First-principles data

At the r²SCAN+rVV10 level, a free-standing (001) film of 6 cation layers cut from monoclinic (P21/c) HfO2 (with 2 × (O added as a peroxide) on each face per 26 Å² cell) (remark: not checked against measurements) shows a mean bond length of peroxide O bound to 2 cations (at the surface) of 2.13 Å and a mean Bader charge of peroxide O bound to 2 cations (at the surface) of -0.69 e.
At the r²SCAN+rVV10 level, an m-ZrO2 (-111) slab in vacuum (P21/c, 5 cation layers) (1 added O (peroxo) per side per 44 Å² cell) (remark: not checked against measurements) shows a mean bond length of peroxide O bound to 2 cations (at the surface) of 2.25 Å, a mean Bader charge of peroxide O bound to 2 cations (at the surface) of -0.62 e, a mean bond length of peroxide O bound to 3 cations (at the surface) of 2.25 Å and a mean Bader charge of peroxide O bound to 3 cations (at the surface) of -0.79 e.